As measured, GaP (F-43m) has a band gap of 2.24 eV (sphalerite, 298 K). When zinc-blende GaP (F-43m) is calculated with PBE, the theoretical bandgap energy is 1.58 eV.